With PBEsol, we obtain for the band of the Si-O stretch of OH bonded to Si (mixed with the motion of the slab's own bonds; bend of OH bonded to Si; the higher in wavenumber of 2 such; one mode per cell) at the reacting site after the step O-HfI3* + H → O-HfI2* + HI (earlier: HfI4 binds at O-H and loses I as HI) on α-cristobalite SiO2(101) with 4.9 single silanols per nm² (1.6 nm² cell) (remark: such values missed their lab check in r2SCAN+rVV10; the product may have lower forms) a harmonic normal-mode frequency of 947 cm⁻¹.